crystal & system & theory & remark & result \\
\hline
amorphous Ga-Zn mixed oxide with a molar Ga-to-Zn ratio of 2:1 & O atom (bonded to 2 Ga and 1 Zn; 2.60 Å from the defect) at interstitial H (charge -1; as H on metal; nearest metals Ga at 1.6 Å, Zn at 2.1 Å, Zn at 2.8 Å, Ga at 2.9 Å and Zn at 3.5 Å) & HSE06 on r2SCAN geometries & such values missed their lab check; a learned potential made the glass; usually not the lowest form at this charge; includes a lasting rearrangement of the glass & ¹⁷O quadrupole coupling C_Q (eQV_zz/h) 4.63 MHz \\
amorphous In-Ga mixed oxide with a molar In-to-Ga ratio of 2:1 & O atom (bonded to 3 In and 1 Ga; 2.57 Å from the defect) at an O vacancy holding one H (charge -1; as H on metal; the missing O was bonded to 2 In and 1 Ga; nearest metals In at 1.6 Å, Ga at 1.8 Å, In at 2.2 Å, In at 3.5 Å and In at 3.5 Å) & HSE06 on r2SCAN geometries & such values missed their lab check; a learned potential made the glass; it may ionize in a larger cell; metals trap two of the electrons, and in HSE06 such forms are almost never as stable as charge +1 & ¹⁷O quadrupole coupling C_Q (eQV_zz/h) -2.93 MHz \\
amorphous Ga-Zn mixed oxide with a molar Ga-to-Zn ratio of 1:2 & O atom (bonded to 2 Ga and 1 Zn; to 1 Ga and 2 Zn without the defect; 2.63 Å from the defect) at an O vacancy holding one H (charge -1; as H on metal; the missing O was bonded to 1 Ga and 2 Zn; nearest metals Zn at 1.4 Å, Ga at 1.6 Å, Zn at 2.3 Å, Zn at 3.2 Å and Zn at 3.3 Å) & HSE06 on r2SCAN geometries & such values missed their lab check; a learned potential made the glass; metals trap two of the electrons, and in HSE06 such forms are almost never as stable as charge +1 & ¹⁷O quadrupole coupling C_Q (eQV_zz/h) 4.64 MHz \\
amorphous In-Ga-Zn-O (In:Ga:Zn = 3:1:1) & O atom (bonded to 3 In and 1 Zn; 3.77 Å from the defect) at an O vacancy (charge 0; the missing O was bonded to 3 In; nearest metals In at 1.7 Å, In at 1.9 Å, In at 2.0 Å, In at 3.6 Å and Zn at 3.7 Å) & r2SCAN & such values missed their lab check; a learned potential made the glass & ¹⁷O quadrupole coupling C_Q (eQV_zz/h) -1.98 MHz; quadrupolar asymmetry 0.60 \\
amorphous Ga-Zn mixed oxide with a molar Ga-to-Zn ratio of 5:1 & O atom (bonded to 2 Ga and 1 Zn at 1.81 to 1.97 Å), defect-free, melt-quenched sample 8 & LAK on r2SCAN geometries & such values missed their lab check; a learned potential made the glass & ¹⁷O quadrupole coupling C_Q (eQV_zz/h) 5.28 MHz \\
amorphous In-Ga-Zn-O (In:Ga:Zn = 1:4:1) & O atom (bonded to 3 Ga and 1 Zn at 1.85 to 2.20 Å), defect-free, melt-quenched sample 5 & r2SCAN with semicore states & such values missed their lab check; a learned potential made the glass & ¹⁷O quadrupole coupling C_Q (eQV_zz/h) 3.94 MHz \\
amorphous In-Ga-Zn oxide (In:Ga:Zn = 2:1:3) & O atom (bonded to 3 In and 1 Zn; 3.76 Å from the defect) (the lower in coupling of 2 such) at interstitial H (charge -1; as a hydroxyl; nearest metals Zn at 2.3 Å, Zn at 2.4 Å, Ga at 2.7 Å, Zn at 2.9 Å and Ga at 3.0 Å) & LAK on r2SCAN geometries & such values missed their lab check; a learned potential made the glass; it may ionize in a larger cell; metals trap two of the electrons, and in HSE06 such forms are almost never as stable as charge +1 & ¹⁷O quadrupole coupling C_Q (eQV_zz/h) 2.20 MHz \\
amorphous In-Zn mixed oxide with a molar In-to-Zn ratio of 1:3 & O atom (bonded to 1 In and 3 Zn; 2.94 Å from the defect) at an O vacancy (charge +2; the missing O was bonded to 1 In and 2 Zn; nearest metals Zn at 2.2 Å, In at 2.2 Å, Zn at 2.2 Å, Zn at 2.5 Å and Zn at 2.8 Å) & LAK on r2SCAN geometries & such values missed their lab check; a learned potential made the glass & ¹⁷O quadrupole coupling C_Q (eQV_zz/h) -2.96 MHz \\
a-InGaZnO$_4$ model prepared by cooling at 3 K/ps & O atom (bonded to 3 In and 1 Ga; 2.75 Å from the defect) at an O vacancy (charge +2; the missing O was bonded to 2 In and 1 Ga; nearest metals Ga at 2.3 Å, In at 2.5 Å, Zn at 2.6 Å, In at 2.9 Å and Zn at 3.2 Å) & HSE06 on r2SCAN geometries & such values missed their lab check; a learned potential made the glass; includes a lasting rearrangement of the glass & ¹⁷O quadrupole coupling C_Q (eQV_zz/h) 2.90 MHz \\
amorphous In-Ga-Zn-O (In:Ga:Zn = 5:1:6) & O atom (bonded to 3 In and 1 Zn at 2.03 to 2.20 Å), defect-free, melt-quenched sample 5 & LAK on r2SCAN geometries & such values missed their lab check; a learned potential made the glass & ¹⁷O quadrupole coupling C_Q (eQV_zz/h) 1.71 MHz \\
amorphous In-Ga mixed oxide with a molar In-to-Ga ratio of 1:2 & O atom (bonded to 2 In and 2 Ga; to 1 In and 2 Ga without the defect; 2.58 Å from the defect) at an O vacancy holding one H (charge +1; as H on metal; the missing O was bonded to 1 In and 3 Ga; nearest metals Ga at 1.9 Å, Ga at 1.9 Å, Ga at 2.2 Å, In at 2.3 Å and Ga at 3.4 Å) & LAK on r2SCAN geometries & such values missed their lab check; a learned potential made the glass & ¹⁷O quadrupole coupling C_Q (eQV_zz/h) -1.12 MHz \\
amorphous In-Ga mixed oxide with a molar In-to-Ga ratio of 3:1 & O atom (bonded to 3 In and 1 Ga; 3.97 Å from the defect) at interstitial H (charge +1; as a hydroxyl; nearest metals Ga at 2.5 Å, In at 2.5 Å, In at 2.6 Å, In at 2.6 Å and In at 3.1 Å) & r2SCAN & such values missed their lab check; a learned potential made the glass & ¹⁷O quadrupole coupling C_Q (eQV_zz/h) 1.90 MHz; quadrupolar asymmetry 0.80 \\
amorphous In-Ga-Zn-O (In:Ga:Zn = 3:2:1) & O atom (bonded to 1 In and 2 Ga; to 2 In and 2 Ga without the defect; 2.60 Å from the defect) at an O vacancy holding two H (charge 0; as two H on metals; the missing O was bonded to 1 In, 1 Ga and 1 Zn; nearest metals Ga at 1.8 Å, Zn at 1.9 Å, In at 2.2 Å, Ga at 3.2 Å and Ga at 3.5 Å) & LAK on r2SCAN geometries & such values missed their lab check; a learned potential made the glass & ¹⁷O quadrupole coupling C_Q (eQV_zz/h) 4.10 MHz \\
amorphous Ga-Zn mixed oxide with a molar Ga-to-Zn ratio of 1:5 & O atom (bonded to 4 Zn; 2.98 Å from the defect) at interstitial H (charge -1; as H on metal; nearest metals Zn at 1.6 Å, Zn at 1.7 Å, Zn at 3.1 Å, Zn at 3.5 Å and Ga at 3.5 Å) & r2SCAN & such values missed their lab check; a learned potential made the glass; usually not the lowest form at this charge; includes a lasting rearrangement of the glass & ¹⁷O quadrupole coupling C_Q (eQV_zz/h) -2.10 MHz; quadrupolar asymmetry 0.19 \\
amorphous Ga$_2$O$_3$ & O atom (bonded to 3 Ga at 1.82 to 2.18 Å), defect-free, melt-quenched sample 7 & LAK on r2SCAN geometries & such values missed their lab check; a learned potential made the glass; the sign means little, as η is near 1 & ¹⁷O quadrupole coupling C_Q (eQV_zz/h) 4.87 MHz \\
amorphous In-Zn mixed oxide with a molar In-to-Zn ratio of 5:1 & O atom (bonded to 3 In and 1 Zn; 3.29 Å from the defect) at an O vacancy (charge 0; the missing O was bonded to 3 In; nearest metals In at 1.8 Å, In at 1.9 Å, In at 2.2 Å, Zn at 3.4 Å and Zn at 3.5 Å) & r2SCAN & such values missed their lab check; a learned potential made the glass; it may ionize in a larger cell; includes a lasting rearrangement of the glass & ¹⁷O quadrupole coupling C_Q (eQV_zz/h) -3.11 MHz; quadrupolar asymmetry 0.50 \\
amorphous In-Ga mixed oxide with a molar In-to-Ga ratio of 1:1 & O atom (bonded to 1 In and 2 Ga; 3.79 Å from the defect) at interstitial H (charge -1; as H on metal; nearest metals In at 1.8 Å, In at 2.2 Å, In at 2.5 Å, Ga at 3.0 Å and Ga at 3.2 Å) & HSE06 on r2SCAN geometries & such values missed their lab check; a learned potential made the glass; usually not the lowest form at this charge & ¹⁷O quadrupole coupling C_Q (eQV_zz/h) 5.91 MHz \\
amorphous In-Ga-Zn-O (In:Ga:Zn = 3:1:2) & O atom (bonded to 2 In and 1 Zn; 3.19 Å from the defect) at an O vacancy holding one H (charge -1; as H on metal; the missing O was bonded to 1 In and 3 Zn; nearest metals Zn at 1.7 Å, Zn at 1.9 Å, In at 2.0 Å, Zn at 2.1 Å and Zn at 3.3 Å) & HSE06 on r2SCAN geometries & such values missed their lab check; a learned potential made the glass; it may ionize in a larger cell; metals trap two of the electrons, and in HSE06 such forms are almost never as stable as charge +1 & ¹⁷O quadrupole coupling C_Q (eQV_zz/h) 5.87 MHz \\
amorphous In-Ga mixed oxide with a molar In-to-Ga ratio of 1:5 & O atom (bonded to 3 Ga; 2.79 Å from the defect) at an O vacancy (charge +2; the missing O was bonded to 2 Ga; nearest metals Ga at 2.7 Å, Ga at 2.7 Å, Ga at 2.9 Å, Ga at 2.9 Å and Ga at 3.4 Å) & HSE06 on r2SCAN geometries & such values missed their lab check; a learned potential made the glass; includes a lasting rearrangement of the glass & ¹⁷O quadrupole coupling C_Q (eQV_zz/h) 6.09 MHz \\
amorphous In-Ga-Zn-O (In:Ga:Zn = 10:1:1) & O atom (bonded to 3 In at 2.02 to 2.16 Å), defect-free, melt-quenched sample 7 & r2SCAN with semicore states & such values missed their lab check; a learned potential made the glass; the sign means little, as η is near 1 & ¹⁷O quadrupole coupling C_Q (eQV_zz/h) 5.08 MHz \\
amorphous In-Ga-Zn-O (In:Ga:Zn = 1:3:2) & O atom (bonded to 2 Ga and 2 Zn; 3.22 Å from the defect) at an O vacancy holding one H (charge -1; as H on metal; the missing O was bonded to 2 Ga and 1 Zn; nearest metals Ga at 1.5 Å, Ga at 1.6 Å, Zn at 2.0 Å, Ga at 3.5 Å and Zn at 3.5 Å) & LAK on r2SCAN geometries & such values missed their lab check; a learned potential made the glass; metals trap two of the electrons, and in HSE06 such forms are almost never as stable as charge +1 & ¹⁷O quadrupole coupling C_Q (eQV_zz/h) 2.13 MHz \\
amorphous In-Ga-Zn-O (In:Ga:Zn = 2:1:1) & O atom (bonded to 3 In and 1 Zn at 1.87 to 2.42 Å), defect-free, melt-quenched sample 8 & r2SCAN with semicore states & such values missed their lab check; a learned potential made the glass & ¹⁷O quadrupole coupling C_Q (eQV_zz/h) 2.45 MHz \\
amorphous In-Zn mixed oxide with a molar In-to-Zn ratio of 2:1 & O atom (bonded to 2 In and 2 Zn; 2.97 Å from the defect) at an O vacancy holding two H (charge 0; as two H on metals; the missing O was bonded to 1 In and 2 Zn; nearest metals Zn at 2.0 Å, In at 2.1 Å, Zn at 2.3 Å, In at 3.4 Å and In at 3.4 Å) & HSE06 on r2SCAN geometries & such values missed their lab check; a learned potential made the glass & ¹⁷O quadrupole coupling C_Q (eQV_zz/h) 3.89 MHz \\
amorphous In-Ga-Zn-O (In:Ga:Zn = 2:3:1) & O atom (bonded to 3 In and 1 Ga; 2.87 Å from the defect) at an O vacancy (charge +2; the missing O was bonded to 1 In and 2 Ga; nearest metals Ga at 2.4 Å, In at 2.5 Å, Ga at 3.4 Å, In at 3.4 Å and Ga at 3.4 Å) & HSE06 on r2SCAN geometries & such values missed their lab check; a learned potential made the glass; includes a lasting rearrangement of the glass & ¹⁷O quadrupole coupling C_Q (eQV_zz/h) 3.75 MHz \\